transition-state theory on ωB97M-V//r2SCAN+rVV10 predicts that Co(CO)3(NO) adsorbed on SiOCH, modeled as methylated amorphous SiO$_2$ with 2.8 Si-CH$_3$ and 1.4 OH per nm² (1.45 nm² periodic slab, gas held at 10 Pa) (remark: not checked against measurements; its electronic state is in doubt; one patch of a glass that a learned potential made; the slab may have a lower form) has a log₁₀ of the equilibrium fractional surface coverage of the undissociated molecule at 250 °C, reactions excluded of -8.5.